First-principles data

Calculations on the (Li_Al–Ca_Al) defect complex in wurtzite AlN (space group P63mc, no. 186) (charge state -2, total spin 1/2, point group approx. Cs) with DD-PBE0 on HSE06 geometries yield an integrated spin density summed over all Al sites of 0.00 electrons, an integrated spin density summed over all Ca sites of 0.04 electrons, an integrated spin density summed over all Li sites of 0.00 electrons and an integrated spin density summed over all N sites of 0.95 electrons. Calculations on Hg on Al's site in alpha-Al2O3 (space group R-3c) (charge 0, spin 1/2, about C1 symmetry) with r²SCAN on HSE06 geometries yield an integrated spin density summed over all Al sites of -0.01 electrons, an integrated spin density summed over all Hg sites of 0.23 electrons and an integrated spin density summed over all O sites of 0.78 electrons.